Calculated properties

hydroxylated monoclinic ZrO2(-111), with 4.5 bridging OH per nm², reaction butanal → C4H7O* + H* (as an enolate), 1.33 nm² cell by rev-vdW-DF2//r2SCAN+rVV10 (remark: r2SCAN+rVV10 missed its lab check on barriers) => saddle-point energy relative to the isolated reactants -0.52 eV
c-boron nitride, Sb_B, with 1 × 10²⁰ cm⁻³ of charge-neutral defects by HSE06 (partly with r2SCAN force constants) + T-matrix and Boltzmann transport (remark: the same calculation in r2SCAN missed its lab check; from a small supercell, whose images affect the defect strongly) => avg. phonon-defect scattering rate (ΔIFC only, f = 3 THz) 0.64 ns⁻¹, avg. phonon-defect scattering rate (ΔIFC only, f = 4 THz) 2.2 ns⁻¹, avg. phonon-defect scattering rate (ΔIFC only, f = 6 THz) 16 ns⁻¹, avg. phonon-defect scattering rate (ΔIFC only, f = 8 THz) 96 ns⁻¹, avg. phonon-defect scattering rate (ΔIFC only, f = 12 THz) 230 ns⁻¹, avg. phonon-defect scattering rate (ΔIFC only, f = 16 THz) 180 ns⁻¹
dissociation of adsorbed AlHI₂ into adsorbed AlHI and I on the Al/Ir-terminated IrAl(110) surface by rev-vdW-DF2 (remark: this method puts whole depositions too far uphill; a bond is so stretched that an adsorbate may be little more than its pieces) => ΔE_r (each adsorbed species calculated separately) -0.46 eV
wurtzite AlN with 16.7% Er on the cation sublattice, stress-free, Al₄₀Er₈N₄₈ SQS supercell, one configuration by r2SCAN+rVV10 (remark: not checked against measurements) => cell length a 3.218 Å, c-axis length 5.067 Å
(10-14) twin boundary in corundum Al2O3 by r2SCAN meta-GGA (remark: not checked against measurements) => work of separation 2.73 J m-2
InGaZnO₄ (amorphous), O atom (neighbours Ga at 1.81 Å (which has 3 O), Zn at 2.01 Å (4 O), In at 2.11 Å (5 O); 4.11 Å from the defect) at an O vacancy holding one H (charge 0; as H on metal; the missing O was bonded to 1 Ga and 2 Zn; nearest metals Zn at 1.9 Å, Ga at 1.9 Å, Zn at 2.2 Å, Ga at 2.8 Å and Zn at 2.9 Å) by r2SCAN meta-GGA (remark: a learned potential made the glass; the structure isn't a minimum in HSE06; this form is never the stable one in HSE06) => s contribution to the local spin moment in the PAW sphere 0.005 electrons, n_p↑ − n_p↓ within the atomic PAW sphere 0.070 electrons
β-silicon nitride (#176), Ti_Si, charge -2, spin 1, about Cs symmetry, nucleus: Si with 4 N at 1.65 to 1.77 Å, 2.82 Å from the atom with the most spin by HSE06 hybrid DFT (remark: the isotropic part lacks core polarization) => isotropic part of the ²⁹Si hyperfine tensor -8.33 MHz, b(²⁹Si) (A∥ = a + 2b) -0.54 MHz
SiH₂I₂ adsorption on AlN(0001) covered by NH₂ on 0.75 and NH₃ on 0.25 of the top Al atoms, 1.00 intact molecules per nm² by r2SCAN+rVV10 (remark: the slab has an unscreened polarization field) => adsorption-induced deformation energy of the surface 0.00 eV, energy cost of distorting the adsorbate from its free geometry to its adsorbed geometry 0.00 eV, interaction energy between the distorted adsorbate and distorted surface -0.43 eV, nonlocal dispersion component of E_ads -0.30 eV, zero-point energy change upon adsorption (ΔZPE) 0.01 eV, maximum adsorbate vibrational wavenumber (harmonic approximation) 2256 cm-1
(0001) surface of ruthenium with every fcc hollow occupied by one hydrogen atom, C atom (in C2H3; bonded to H and C, and to 3 Ru of the surface) of reacted C2H2 (turned into C2H3 (with H from the slab, on Ru)), adsorption density 0.99 nm⁻² by r2SCAN ΔSCF on r2SCAN+rVV10 geometries (remark: other products may be lower) => binding energy E_b of the carbon 1s level with respect to the Fermi energy after calibration to one experimental line 283.92 eV
hydroxylated (001) surface of monoclinic HfO₂ with 7.6 bridging OH groups per nm², Cl atom (bonded to Hf of the surface; accepting an H bond from O) of reacted SiMe3Cl (split into C3H9Si (on O) and Cl (on Hf)), adsorption density 0.95 nm⁻² by HSE06 ΔSCF on r2SCAN+rVV10 geometries (remark: not checked against measurements; other products may be lower) => Cl 2p3/2 binding energy shift relative to Cl bonded to Si in gas-phase trimethylchlorosilane -2.49 eV
F⁺ fragment ion production via e⁻ + MoF₂Cl₄ → MoFCl₄ + F⁺ + 2e⁻ in the gas phase by ωB97M-V//ωB97X-D3(BJ) (remark: not checked against measurements) => E_th (thermochemical, 0 K) 20.07 eV
gas-phase reaction Te(OiPr)2 → Te(OH)(OiPr) + propene by transition-state theory on ωB97M(2)//PBE0-D3(BJ) (remark: not checked against measurements) => log10 of the first-order rate coefficient at the high-pressure limit, in s⁻¹, at 200 °C -12.5, log10 of the first-order rate coefficient at the high-pressure limit, in s⁻¹, at 300 °C -7.8, log10 of the first-order rate coefficient at the high-pressure limit, in s⁻¹, at 400 °C -4.6